Simulation summary

Task: estimate the r²SCAN+rVV10 result for a loss peak (mostly the antisymmetric Si-O stretch of O bonded to two Si) in the infrared difference spectrum (after less before, reacting groups only, field normal to the surface, 20 cm-1 line width) of the step O-SiH2I* + H2O → O-SiH2(OH)* + HI (earlier: SiH2I2 binds at O-H and loses I as HI) on α-cristobalite SiO2(101) with 4.9 single silanols per nm² (1.6 nm² cell) (remark: such values missed their lab check in r2SCAN+rVV10; the product may have lower forms).
Answer: ω_harm 1169 1/cm

Q: What does GGA-PBEsol give for the band of the Si-Si stretch of SiH2 bonded to two Si (mixed with the motion of the slab's own bonds; the lower in wavenumber of 2 such; one mode per cell) at the reacting site after the step SiH2(g) → SiH2* (at the two atoms of one dimer (bare Si and bare Si)) on clean Si(001)-2×1 (2.4 nm² cell) (remark: the product may have lower forms; less sure, as it couples to atoms that were held)?
A: The ω_harm is 412 1/cm.

Q: What does HSE06 at r²SCAN's lattice give for an O–H defect pair (O_i–H_i) in indium gallium zinc oxide InGaZnO4 (space group P2/m, no. 10) (Ga and Zn ordered in rows, charge +1, C1 symmetry, local vibrational mode: the highest of 4, mainly a stretch of O-H) (remark: rough, as the stretch pulls hard on its neighbours)?
A: The harmonic vibrational wavenumber is 3391 1/cm.

Task: estimate the r²SCAN+rVV10 result for the band of the antisymmetric N-H stretch of weakly hydrogen-bonded NH2 bonded to Si (the lower in wavenumber of 2 such; one mode per cell) at the reacting site after the step Mo(CO)6 → Mo(CO)5* + CO on β-Si3N4(0001) (NH2: 6.0 nm⁻², NH: 6.0 nm⁻²) (supercell cross-section 1.5 nm²) (remark: such values missed their lab check in r2SCAN+rVV10; the product may have lower forms).
Answer: ω_harm 3600 1/cm and harmonic wavenumber with deuterium substituted for hydrogen 2653 1/cm

Task: estimate the r²SCAN result for N on C's site next to N on C's site in 4H-SiC (space group P63mc) (4H polytype, charge 0, Cs symmetry, local vibrational mode: the 2nd highest of 2, in a phonon gap) (remark: its lab check passed, but had no case like this).
Answer: harmonic vibrational wavenumber 667 1/cm, ω_harm (¹⁴N → ¹⁵N at both defect N sites) 654 1/cm and harmonic frequency with one ²⁸Si atom 1.86 Å from the defect's N replaced by ³⁰Si 665 1/cm

Task: estimate the r²SCAN+rVV10 result for the band of the Hf-O stretch of OH bonded to Hf (one mode per cell) at the reacting site before the step O-H* + Hf(OMe)4 → O-Hf(OMe)3* + MeOH on hydroxylated m-HfO2(-111) (2.3 terminal OH and 2.3 μ-OH per nm²) (supercell cross-section 1.3 nm²) (remark: such values missed their lab check in r2SCAN+rVV10; less sure, as it couples to atoms that were held).
Answer: ω_harm 540 1/cm

Q: What does rev-vdW-DF2 give for the band of the bend of OH bonded to two Al (the 2nd highest in wavenumber of 4 such; 2 modes per cell) at the reacting site before the step O-H* + SiMe3Cl → O-SiMe3* + HCl on hydroxylated α-Al2O3(0001) (15.3 bridging OH/nm²) (supercell cross-section 1.4 nm²) (remark: such values missed their lab check in r2SCAN+rVV10)?
A: The mean harmonic wavenumber weighted by IR intensity is 897 1/cm.

Task: estimate the ωB97X-D3(BJ) result for gaseous TiF2 (name: titanium difluoride).
Answer: harmonic vibrational frequency of mode 1 of 3 (ascending order) 119 1/cm, harmonic vibrational frequency of mode 2 of 3 (ascending order) 622 1/cm and harmonic vibrational frequency of mode 3 of 3 (ascending order) 734 1/cm